Relaxed structures from a DFT study of the aqueous oxidation of the Si-C bond of SiF3-CH2SiH3 (a cluster model of SiC or SiCO) by H2O2 with F⁻; 3 further explicit waters, its parts already together, multistep oxidation

They can include metastable forms and fragments. Learned potentials proposed many of the starting structures.

The reactants' complex (1 C, 4 F, 13 H, 5 O and 2 Si atoms, charge -1, singlet), relaxed in B3LYP-D4 in a continuum of water:
25
pbc="F F F"
F -0.052 3.304 0.615
Si -0.417 1.801 0.155
F -2.003 1.901 -0.046
F -0.159 0.964 1.491
C 0.584 1.409 -1.312
Si -0.187 1.792 -2.988
O -0.552 -1.771 -0.97
O -1.388 -0.698 -0.493
F 1.415 -1.874 0.621
O -2.344 -1.704 1.794
O 3.123 0.076 0.912
O 0.111 -2.246 2.809
H 1.521 1.988 -1.229
H 0.849 0.341 -1.302
H -1.369 0.931 -3.228
H 0.817 1.546 -4.053
H -0.612 3.214 -3.048
H 0.243 -1.764 -0.34
H -1.812 -1.088 0.324
H -1.48 -1.933 2.231
H -2.812 -2.547 1.699
H 2.457 -0.651 0.771
H 3.006 0.669 0.156
H 0.665 -2.09 1.989
H 0.394 -1.571 3.443

The products' complex (1 C, 4 F, 13 H, 5 O and 2 Si atoms, charge -1, singlet), relaxed in B3LYP-D4 in a continuum of water:
25
pbc="F F F"
F -0.746 1.089 1.943
Si -0.152 -0.49 1.751
F 0.367 -0.53 3.356
F -1.679 -1.115 2.136
C -1.949 0.372 -0.513
Si -1.838 2.269 -0.386
O 0.463 -2.066 1.361
O -0.785 -0.356 -0.066
F 1.337 0.16 1.216
O 0.943 -0.519 -1.984
O 2.183 -2.537 -0.633
O 2.313 1.63 -0.849
H -2.811 0.005 0.063
H -2.119 0.086 -1.563
H -2.491 2.823 0.822
H -0.434 2.734 -0.477
H -2.574 2.815 -1.563
H 1.963 1.217 -0.031
H -0.096 -0.42 -0.812
H 1.467 -1.283 -1.635
H 1.493 0.271 -1.782
H 2.021 -3.436 -0.953
H 1.549 -2.409 0.128
H 1.792 2.441 -0.954
H -0.216 -2.75 1.426

An intermediate (1 C, 4 F, 13 H, 5 O and 2 Si atoms, charge -1, singlet), relaxed in B3LYP-D4 in a continuum of water:
25
pbc="F F F"
F 0.518 1.054 -1.841
Si -0.171 1.588 -0.44
F -1.718 1.429 -1.204
F -0.455 3.201 -0.33
C -0.616 0.429 0.942
Si -1.431 1.258 2.41
O -2.499 -0.705 -2.66
O -2.16 -1.774 -1.752
F 1.419 1.88 0.172
O 0.491 -1.809 -2.145
O 1.737 -2.404 0.218
O 3.223 -0.128 0.563
H 0.287 -0.077 1.317
H -1.314 -0.341 0.575
H -2.695 1.932 2.013
H -1.755 0.26 3.463
H -0.535 2.282 3.011
H -2.265 0.101 -2.143
H -1.171 -1.86 -1.883
H 0.636 -0.851 -2.228
H 0.937 -2.05 -1.294
H 2.273 -1.591 0.4
H 1.071 -2.423 0.922
H 3.588 -0.028 1.456
H 2.604 0.626 0.456

An intermediate (1 C, 4 F, 13 H, 5 O and 2 Si atoms, charge -1, singlet), relaxed in B3LYP-D4 in a continuum of water:
25
pbc="F F F"
F -0.675 -0.791 -2.422
Si 0.482 -0.959 -1.133
F -0.892 -1.652 -0.186
F 1.665 -0.314 -2.207
C 1.629 -1.051 0.407
Si 3.367 -0.439 0.184
O 0.013 0.741 -0.58
O -0.874 1.513 -1.447
F 0.83 -2.541 -1.673
O -0.608 1.431 1.904
O -2.368 -0.328 1.358
O -3.382 1.242 -0.374
H 1.193 -0.504 1.259
H 1.679 -2.106 0.727
H 4.129 -1.205 -0.84
H 4.158 -0.564 1.449
H 3.433 1.002 -0.186
H -0.261 1.249 0.981
H -2.897 0.272 0.704
H 0.109 1.18 2.507
H -1.689 0.334 1.762
H -1.795 -0.915 0.753
H -1.022 0.869 -2.177
H -2.505 1.469 -0.777
H -3.717 2.068 0.009

An intermediate (1 C, 4 F, 13 H, 5 O and 2 Si atoms, charge -1, singlet), relaxed in B3LYP-D4 in a continuum of water:
25
pbc="F F F"
F -1.139 -1.483 -0.118
Si 0.479 -1.003 -0.609
F -0.236 -0.268 -1.982
F 0.648 -2.466 -1.474
C 1.236 -1.704 1.018
Si 0.998 -0.849 2.651
O 0.318 0.605 0.326
O -0.043 1.845 -0.352
F 2.041 -0.472 -1.242
O -2.271 1.512 -1.348
O -3.184 0.001 0.67
O 1.915 2.047 -1.936
H 0.819 -2.719 1.142
H 2.324 -1.834 0.878
H 1.792 0.401 2.8
H 1.453 -1.734 3.771
H -0.423 -0.532 2.96
H -2.051 0.81 -1.987
H -3 0.416 1.527
H -2.746 1.033 -0.611
H 1.67 2.169 -2.867
H -2.408 -0.586 0.497
H -1.02 1.717 -0.814
H 0.702 2.009 -1.063
H 2.127 1.086 -1.838
